crystal & symmetry & system & functional & remark & result \\
\hline
amorphous InGaZnO$_{4}$ with 6.9 OH groups/nm² & - & surface In atom (bonded to 4 O; 4.3 Å below the adsorbate-free surface's top heavy atom) beside the adsorbed product of the step O-H* + O-AlMe(OiPr)* → (O)2Al(OiPr)* + CH4 (earlier: AlMe2(OiPr) monomer binds at O-H and loses Me as CH4), coverage 0.86 per nm² & HSE06 ΔSCF on r2SCAN+rVV10 geometries & its lab check passed, but had no case like this; one small patch, and a learned potential made the glass; the surface is metastable, as it has a lower form; its calibration, in a metal, may not carry over; the product may have lower forms & In 3d5/2 binding energy (referenced to the vacuum level of the adsorbate-free surface, calibrated to one measured line) 448.97 eV \\
ordered Hf$_{0.5}$Zr$_{0.5}$O$_{2}$ & No. 7 & Ta$_{\mathrm{Hf}}$–H$_{\mathrm{i}}$ complex, net spin 0 μB at charge -2 and 1 μB at charge -3 & DFT-HSE06 & - & trap level E$_{t}$ − E$_{v}$ (-2/-3) 5.15 eV; trap depth E$_{c}$ − E$_{t}$ (-2/-3) 0.47 eV \\
second transition state in the aqueous oxidation of the Si-H bond of Si(SiH3)3-H (a cluster model of silicon) by H2O2 & - & 2 further explicit waters, etchant at 1 mol/L, multistep oxidation; at this point: H-O forms, Si-H breaks and O-O breaks & B3LYP-D4/C-PCM & - & Si–H distance to the leaving group 1.550 Å; imaginary frequency magnitude 547 cm⁻¹ \\
RuO$_{4}$ on bare h-La$_{2}$O$_{3}$(0001) & - & coverage 0.83 per nm², intact & HSE06-D3//r2SCAN+rVV10 & not checked against measurements & E$_{ads}$ (negative for stable adsorption) -1.15 eV \\